Calculated properties

Ni2AgZn9 (P4/mmm)
functional: r²SCAN
formation energy from the elements: -0.11 eV atom⁻¹

monoclinic VMoRh₃ (C2/c, no. 15)
functional: r²SCAN
formation energy from the elements: -0.27 eV atom⁻¹

NaBiCu2F8 (I422)
functional: r²SCAN
formation energy from the elements: -2.31 eV atom⁻¹

monoclinic Na₃U₂VSe₆ (C2/m, no. 12)
functional: r²SCAN
formation energy from the elements: -1.49 eV atom⁻¹